HSE06 gives In substituting for Y in SrY2O4 (Fd-3m) (1 in 8) a ΔE<sub>sub</sub> of 5.41 eV. r2SCAN+SOC predicts that Ag<sub>Pt</sub> in Sr<sub>6</sub>RhPt (P-31c) (1 in 4) has a ΔE<sub>sub</sub> of 1.54 eV. HSE06 predicts that Hg substituting for Ga (4-fold site) in Sr2ZnGa3Al4 (P-4m2) (1 in 12) has a ΔE<sub>sub</sub> of 0.21 eV. PET-OMat-S (machine-learned potential) gives Rh substituting for Nb in NbO (Pm-3m) (1 in 12) a ΔE<sub>sub</sub> of 2.39 eV. vdW-DF2 gives Nb substituting for Sn in La2Sn2O7 (Fd-3m) (1 in 8) (remark: doubtful: it includes the strain energy of another functional's geometry) a ΔE<sub>sub</sub> of -3.30 eV. PBEsol gives Te<sub>Sc</sub> in Sc<sub>4</sub>C<sub>3</sub> (I-43d) (1 in 16) a ΔE<sub>sub</sub> of 4.17 eV. PBEsol predicts that Sr substituting for Ca (6-fold site) in Ca2LaRuO6 (Pc) (1 in 8) (remark: not the ground state) has a ΔE<sub>sub</sub> of 0.91 eV. PET-OMAD-S (machine-learned potential) predicts that Be<sub>Si</sub> in Ta<sub>2</sub>Si (I4/mcm) (1 in 8) has a ΔE<sub>sub</sub> of 0.80 eV. PET-OMat-S+D3(BJ) (machine-learned potential) predicts that Cl substituting for Br in AcHBrI (R3m) (1 in 7) has a ΔE<sub>sub</sub> of -0.46 eV. r2SCAN predicts that Zr<sub>Y</sub> in YCo<sub>2</sub>Ga<sub>2</sub> (Cmme) (1 in 6) has a ΔE<sub>sub</sub> of 0.62 eV. SevenNet-l3i5 (machine-learned potential) gives Se<sub>Cl</sub> (site 2 of 4) in AgCl (R3m) (1 in 16) a ΔE<sub>sub</sub> of 1.52 eV. HSE06 gives Mn<sub>Ti</sub> (site 1 of 2) in TaTi<sub>3</sub>C<sub>4</sub> (Cmmm) (1 in 12) (remark: doubtful: it includes the strain energy of another functional's geometry) a ΔE<sub>sub</sub> of 3.74 eV.